{"formula": "amorphous HfO2 with 6.7 OH per nm²", "case": "pentakis(dimethylamido)tantalum adsorbed, 1.19 nm² cell", "xc": "transition-state theory on r2SCAN+rVV10", "remark": "not checked against measurements; a lower, reacted state exists; one patch of a glass that a learned potential made", "Arrhenius activation energy of molecular desorption (250 °C) [eV]": 1.28, "log10 of the prefactor of molecular desorption in s⁻¹ (250 °C)": 20.2, "log10 of the rate constant of molecular desorption in s⁻¹ (150 °C)": 5.0, "log10 of the rate constant of molecular desorption in s⁻¹ (250 °C)": 7.9, "log10 of the rate constant of molecular desorption in s⁻¹ (350 °C)": 9.8, "log10 of the rate constant of molecular desorption in s⁻¹ (450 °C)": 11.2}
{"formula": "bare (110) face of tungsten", "case": "MoOCl4 adsorbed on a full inhibitor layer of ethanol (bound by EtOH → C2H5O* + ½ H2; 6.7 per nm²), less one molecule per cell,, simulation cell cross-section 1.48 nm²", "xc": "transition-state theory on rev-vdW-DF2//r2SCAN+rVV10", "remark": "not checked against measurements; the inhibitors move aside, over an unknown barrier; the reference layer relaxed to a lower form; with estimated vibrations", "Arrhenius activation energy of molecular desorption (400 °C) [eV]": 3.50, "log10 of the rate constant of molecular desorption in s⁻¹ (250 °C)": -15.8, "log10 of the rate constant of molecular desorption in s⁻¹ (400 °C)": -8.2, "log10 of the rate constant of molecular desorption in s⁻¹ (550 °C)": -3.5}